DFT results

MS2 gives InAl4AsPSb3 (space group Cm, no. 8) a calculated VBM–CBM gap of 1.06 eV.